- the reaction cyclo[CCCH2CH2CCHCHCH2]* → cyclo[CCCH2CHCCHCHCH2]* + H* on Rh(211): optB88-vdW//rev-vdW-DF2 (remark: the same calculation in rev-vdW-DF2 missed its lab check) reaction barrier measured from the adsorbed reactant 0.69 eV
- Hf(NH$_{2}$)Cl* → Hf(NH$_{2}$)* + Cl* on Hf/N-terminated HfN(100): optB88-vdW//rev-vdW-DF2 (remark: the same calculation in rev-vdW-DF2 missed its lab check; the program warned about an electronic state) reaction barrier measured from the adsorbed reactant 1.10 eV
- H loss from cyclo[C(CHC)CCHCHCH]* to the surface, giving cyclo[C(CHC)CCCHCH]* + H*, on Ir(111): optB88-vdW//rev-vdW-DF2 (remark: the same calculation in rev-vdW-DF2 missed its lab check) reaction barrier measured from the adsorbed reactant 1.01 eV
- decomposition of the MoO adsorbate to Mo and O adatoms on silicon-terminated tetragonal MoSi$_{2}$(112): r2SCAN+rVV10//rev-vdW-DF2 (remark: the same calculation in rev-vdW-DF2 missed its lab check; the saddle has no imaginary mode on a rigid slab; a much lower path may exist) reaction barrier measured from the adsorbed reactant 1.24 eV
- the reaction Ni(CO)4* → Ni(CO)3* + CO* on Al/Ni-terminated NiAl(110) precovered with 6.4 CO per nm², 0.94 nm² cell: r2SCAN+rVV10//rev-vdW-DF2 (remark: the same calculation in rev-vdW-DF2 missed its lab check on clean surfaces' barriers) reaction barrier measured from the adsorbed reactant 0.19 eV
- the reaction SiN* → N* + Si* on Al-terminated Al3Ta(110): optB88-vdW//rev-vdW-DF2 (remark: the same calculation in rev-vdW-DF2 missed its lab check; the top lies below the separated reactants or products) reaction barrier measured from the adsorbed reactant 0.89 eV
- the reaction MoO2(NH2)Cl2* → MoO2(HCl)(NH)Cl* on Mo/N-terminated β-Mo2N(001): RPBE//rev-vdW-DF2 reaction barrier measured from the adsorbed reactant 1.43 eV
- reaction Mo(CH3NCH2)(N(CH3)2)* → Mo(N(CH3)2)* + CH3NCH2* on Si-terminated Mo3Si(110): RPBE//rev-vdW-DF2 reaction barrier measured from the adsorbed reactant 0.97 eV